First-principles data

| formula | system | functional | remark | stored energy E_stored of the displacement damage after structural relaxation [eV] |
|---|---|---|---|---|
| AlF3 (aluminum trifluoride) | aluminum recoil atom, α-AlF3, coordination 6 (F), 176-atom cell at 0 K, knock-on direction ≈3° from [10-10] and 40° from the nearest bonded neighbour, miss distance 1.1 Å to the F atom 1.4 Å ahead, single run with 81 eV recoil energy | RPBE on r²SCAN geometries | not checked against measurements | 7.52 |